Calculated properties

| Compound | Space group | System | Theory | Remark | Result |
|---|---|---|---|---|---|
| wurtzite AlN | P63mc | Zr-Hf pair (Zr_Al–Hf_Al), most stable configuration of each charge state | HSE | not checked against measurements | (0/-1) charge transition level above the VBM at -1.5% hydrostatic volume change 4.917 eV; (0/-1) charge transition level above the VBM at +1.5% hydrostatic volume change 4.880 eV; Fermi level above EV at which the stable charge state changes between 0 and -1, with -2% biaxial strain in the (001) plane 5.136 eV; Fermi level above EV at which the stable charge state changes between 0 and -1, with +2% biaxial strain in the (001) plane 4.664 eV; thermodynamic transition level (0/-1) relative to the valence band maximum, uniaxial stress along [100] giving -1% strain, energetically preferred orientation 4.929 eV; thermodynamic transition level (0/-1) relative to the valence band maximum, uniaxial stress along [100] giving +1% strain, energetically preferred orientation 4.826 eV |
| monoclinic Ga2O3 | - | S-Li pair (S_O–Li_Ga), most stable configuration of each charge state | HSE | its two charges lie on unlike sites or axes; not checked against measurements | (+2/0) charge transition level above the VBM at -1.5% hydrostatic volume change 2.411 eV; (+2/0) charge transition level above the VBM at +1.5% hydrostatic volume change 2.498 eV; Fermi level above EV at which the stable charge state changes between +2 and 0, with -2% biaxial strain in the (001) plane 2.499 eV; Fermi level above EV at which the stable charge state changes between +2 and 0, with +2% biaxial strain in the (001) plane 2.298 eV; ε(+2/0) − E_VBM under [100] uniaxial stress at +1% strain 2.382 eV |